Computed values

With PBEsol, we obtain for the (100) surface of SiO2 (P21) (4.4 Å film) a specific surface energy of 0.57 J/m^2. Experimentally, SiO2 (amorphous) has a mean surface energy of 0.26 J/m² (296 K, total surface energy, anhydrous, heat of solution).

Calculations on a trigonal MgCd2Te3(11-20) slab (P3m1) (9.3 Å thick layer) with PBE yield a specific surface energy of 0.24 J/m^2.

With PBEsol, we obtain for the (11-20) surface of CuTaO3 (R-3c) (10.3 Å film) a specific surface energy of 0.93 J/m^2.

Calculations on a monoclinic LiAgF4(001) slab (P21/c) (8.1 Å thick layer) with r2SCAN+SOC (remark: doubtful: it includes the strain energy of another functional's geometry) yield a specific surface energy of 0.24 J/m^2.

With PBE, we obtain for the (11-20) surface of 2H-CuScO2 (P63/mmc) (8.0 Å film) (remark: doubtful: it includes the strain energy of another functional's geometry) a specific surface energy of 1.03 J/m^2.

Calculations on a monoclinic strontium zinc tungstate(010) slab (11.2 Å thick layer) with PBE (remark: doubtful: it includes the strain energy of another functional's geometry) yield a specific surface energy of 1.01 J/m^2.

With PBE, we obtain for a hcp copper(0001) slab (10.3 Å thick layer) (remark: doubtful: it includes the strain energy of another functional's geometry) a specific surface energy of 1.32 J/m^2. Experimentally, Cu (Fm-3m) has a mean surface energy of 1.78 J/m².

Calculations on a monoclinic indium orthotantalate(001) slab (5.2 Å thick layer) with r2SCAN yield a specific surface energy of 1.41 J/m^2.

Calculations on a cubic aluminium(001) slab (Fm-3m) (16.1 Å thick layer) with EAM (force field) yield a specific surface energy of 1.00 J/m^2. In experiments on Al (Fm-3m), the mean surface energy is 1.14 J/m² (in ultra high vacuum or helium).

With PET-MAD-S 1.6 (machine-learned potential), we obtain for an orthorhombic VTaNbC3(010) slab (Imm2) (8.8 Å thick layer) a specific surface energy of 1.51 J/m^2.

Calculations on a tetragonal BaRu2P2(101) slab (I4/mmm) (11.4 Å thick layer) with PBE (remark: doubtful: it includes the strain energy of another functional's geometry) yield a specific surface energy of 1.37 J/m^2.

With PET-OMat-S (machine-learned potential), we obtain for a perovskite lanthanum lutetium oxide(001) slab (5.8 Å thick layer) a specific surface energy of 1.12 J/m^2.

With r2SCAN+D4, we obtain for an orthorhombic Ga3NAs2(100) slab (Imm2) (5.6 Å thick layer) (remark: doubtful: it includes the strain energy of another functional's geometry) a specific surface energy of 0.91 J/m^2.

With r2SCAN+D4, we obtain for a trigonal ordered Cd0.5Zn0.5Se(11-20) slab (P3m1) (4.1 Å thick layer) (remark: doubtful: it includes the strain energy of another functional's geometry) a specific surface energy of 0.37 J/m^2.

Calculations on a hexagonal Nb3Te4(0001) slab (P63/m) (7.3 Å thick layer) with PET-OMAD-S (machine-learned potential) yield a specific surface energy of 0.88 J/m^2.

Calculations on a monoclinic BaNCSCl(010) slab (P21/m) (9.1 Å thick layer) with RPBE (remark: doubtful: it includes the strain energy of another functional's geometry) yield a specific surface energy of 0.17 J/m^2.